First-principles data

MgZn2SeO6 in C2/c
functional: r²SCAN
remark: without LO-TO splitting
highest Γ-point phonon frequency: 734 cm⁻¹